Formula  Symmetry  Case  Method  Remark  Result
Sc₂Nb₂AuAg(010) surface  No. 8  d_slab = 7.6 Å  DFT-r2SCAN  -  DOS near EF (about ±0.2 eV) 0.758 states/eV per atom
HfGe2  Cmcm  (001) surface, 7.5 Å film  DFT-PBEsol  -  DOS near EF (about ±0.2 eV) 0.364 states/eV per atom
Ru  -  (10-10)-oriented film, ≈7 Å thick, Ru → Ni substitution at the outermost Ru sites  DFT-PBEsol  -  DOS near EF (about ±0.2 eV) 1.338 states/eV per atom
WNbO4  Cmmm  (010) surface, 3.5 Å film  DFT-PBEsol  -  DOS near EF (about ±0.2 eV) 0.642 states/eV per atom
B20 RhGe  P213  (001) surface, 9.7 Å film  DFT-r2SCAN  -  DOS near EF (about ±0.2 eV) 0.509 states/eV per atom
CoRu  R-3m  -  DFT-PBEsol  -  DOS near EF (about ±0.2 eV) 1.389 states/eV per atom; Fermi velocity averaged over the Fermi surface 4.030 10⁵ m/s; spin polarization near the Fermi level -7.87 %; largest single-site spin moment (m_max) 0.917 μ_B
ScP  -  (001) film, about 11 Å thick, with Y for the outermost Sc  DFT-PBE  -  DOS near EF (about ±0.2 eV) 0.128 states/eV per atom
TiTaO₄(110) surface  No. 109  d_slab = 4.7 Å  DFT-PBEsol  -  DOS near EF (about ±0.2 eV) 0.456 states/eV per atom; spin polarization near the Fermi level 79.69 %; largest single-site spin moment (m_max) 0.455 μ_B
ordered CdS₀.₅Se₀.₅  No. 166  -  PW91  doubtful  DOS near EF (about ±0.2 eV) 0.102 states/eV per atom
ordered W₀.₅Mo₀.₅(110) surface  No. 123  d_slab = 9.0 Å  DFT-PBE  doubtful  DOS near EF (about ±0.2 eV) 0.883 states/eV per atom
GeSiCSn  P3m1  (11-20) surface, 5.6 Å film  RPBE  -  DOS near EF (about ±0.2 eV) 0.288 states/eV per atom
B1 GeC(001) surface  -  d_slab = 10.8 Å  WC  -  DOS near EF (about ±0.2 eV) 0.348 states/eV per atom
Ta₂Mo₂CN(100) surface  No. 119  d_slab = 8.7 Å  DFT-PBE  -  DOS near EF (about ±0.2 eV) 0.720 states/eV per atom
tetragonal rutile VO₂(100) surface  -  d_slab = 11.3 Å  DFT-PBEsol  -  DOS near EF (about ±0.2 eV) 0.472 states/eV per atom; spin polarization near the Fermi level 79.55 %; largest single-site spin moment (m_max) 0.975 μ_B
hcp Hf  P63/mmc  -  DFT-PBE  -  DOS near EF (about ±0.2 eV) 0.781 states/eV per atom; Fermi velocity averaged over the Fermi surface 4.009 10⁵ m/s
Hf₂NbN₃(001) surface  No. 71  d_slab = 4.7 Å  DFT-PBEsol  -  DOS near EF (about ±0.2 eV) 0.664 states/eV per atom
AlZr(11-20) surface  No. 187  d_slab = 10.8 Å  vdW-DF  -  DOS near EF (about ±0.2 eV) 0.763 states/eV per atom
RuCuAl₄(100) surface  No. 97  d_slab = 12.0 Å  vdW-DF-cx  -  DOS near EF (about ±0.2 eV) 0.515 states/eV per atom
TiOF(0001) surface  No. 166  d_slab = 5.8 Å  DFT-PBEsol  -  DOS near EF (about ±0.2 eV) 0.723 states/eV per atom; spin polarization near the Fermi level 95.54 %; largest single-site spin moment (m_max) 0.905 μ_B
Co₂NiSi₆(11-20) surface  No. 164  d_slab = 5.6 Å  DFT (LDA)  -  DOS near EF (about ±0.2 eV) 0.521 states/eV per atom
FeSb(11-20) surface  No. 194  d_slab = 6.0 Å  DFT-PBE  -  DOS near EF (about ±0.2 eV) 1.568 states/eV per atom; spin polarization near the Fermi level -57.02 %; largest single-site spin moment (m_max) 2.348 μ_B
NiHgAl₄(11-20) surface  No. 166  d_slab = 8.3 Å  DFT-PBEsol  -  DOS near EF (about ±0.2 eV) 0.432 states/eV per atom
ZrFePdSi₂(100) surface  No. 119  d_slab = 5.8 Å  DFT-PBEsol  doubtful  DOS near EF (about ±0.2 eV) 0.917 states/eV per atom
ordered Ge₀.₅SiSn₀.₅C  No. 8  -  r²SCAN+rVV10  -  DOS near EF (about ±0.2 eV) 0.054 states/eV per atom